DFT results

SrAl$_2$TiO$_6$ (space group I$\bar{4}$2m, No. 121)
functional: r2SCAN
energy of formation: -3.13 eV/atom

TaNbO$_5$ (space group Cmcm, No. 63)
functional: PBEsol
energy of formation: -2.66 eV/atom